First-principles data

[DFT-PBEsol] ordered Ta0.25Nb0.75(110) surface (Fm-3m), 4.6 Å film: specific surface energy = 2.4 J/m2
[DFT-PBEsol] ordered Ga0.2Al0.8P0.6Sb0.4(11-20) surface (R3m), 8.1 Å film: specific surface energy = 0.6 J/m2
[DFT-PBE] ordered NiGe0.5Si0.5(010) surface (Pmc21), 5.7 Å film: specific surface energy = 1.9 J/m2
[DFT-r2SCAN] Ge1 Hf1 O7 Sc2(010) surface (Cm), 8.8 Å film: specific surface energy = 1.3 J/m2